Simulation summary

Task: estimate the HSE06 on r2SCAN geometries result for a Zn atom (bonded to 4 O at 1.88 to 2.22 Å) in a-InGaZnO4 (cooling rate 3 K/ps) (defect-free, quenched sample 2) (remark: such values missed their lab check; a learned potential made the glass).
Answer: ⁶⁷Zn quadrupole coupling constant (C_Q) 33.5 MHz